Calculated properties

Task: estimate the PET-OMat-S (machine-learned potential) result for Ba<sub>2</sub>CoMnO<sub>6</sub> in P-3m1, No. 164 (remark: doubtful: the cell and its end members may not have kept one structure).
Answer: enthalpy of mixing ΔH<sub>mix</sub> from the P63/mmc end members BaCoO<sub>3</sub> and BaMnO<sub>3</sub> -3.921 meV per atom